## hexagonal Mg₄SSe₃ (space group P6₃mc, hexagonal)
PBEsol results
V/N: 25.2 A^3/atom

## orthorhombic BrH₂I₃Tl₂ (space group Fmm2, orthorhombic), (001) plane strained biaxially by -1%
HSE06 results
theoretical bandgap energy: 2.83 eV

## triclinic HfO₆Pb₂Zr (space group P1, triclinic)
evGW0@r2SCAN results
remark: doubtful: the cells may differ in a second way, such as a distortion that only some of them made, so their differences needn't come from the stated change
theoretical bandgap energy: 3.41 eV

## Zr2TiNi (space group P4mm)
r²SCAN results
DOS within ~0.2 eV of EF: 1.075 states/eV per atom
Fermi-surface average of vF: 2.363 10⁵ m/s
direction-averaged Drude plasma frequency: 3.482 eV
basal-plane Drude plasma energy ħω_p: 3.696 eV
unscreened plasma frequency along c: 3.009 eV
ρ × λ (directional average): 12.25 10⁻¹⁶ Ω m²

## orthorhombic Mg₂Pd₃Sc₄Zn₃ (space group Imm2, orthorhombic)
HSE06 results
DOS within ~0.4 eV of EF: 0.461 states/eV per atom

## rhombohedral Mg₂NiZn₃ (space group R-3m, rhombohedral)
PBEsol results
V/N: 14.8 A^3/atom

## tetragonal AgGa₂LiSe₄ (space group I-4, tetragonal)
HSE06 results
heat of formation: -0.81 eV/atom

## trigonal BaBrLuO₆ (space group P312, trigonal), pressure: 6 GPa
r²SCAN results
frequency of the lowest Γ-point optical mode (negative values denote imaginary frequencies): -67.64 cm-1
average electronic part of the relative permittivity: 3.651
zero-frequency electronic refractive index (directional average): 1.911

## Na2Rh (space group Fm-3m)
PBEsol results
net magnetization: 0.25 Bohr magnetons per atom

## rhombohedral F₆MoSr (space group R-3, rhombohedral)
r²SCAN results
remark: doubtful: the run may have ended in a false, metastable or unconverged electronic or spin state
heat of formation: -3.26 eV/atom

## zinc-blende beryllium selenide (space group F-43m, cubic), shear strain of +1.5% between the [001] and [110] directions
PET-OMat-S (machine-learned potential) results
average κL at room temperature: 106.3 W/(m·K)
isotropic average of the lattice thermal conductivity tensor at room temperature in the absence of isotopic disorder: 260.6 W/(m·K)

## trigonal F₆InNaTi (space group P312, trigonal)
HISS results
K0: 22 GPa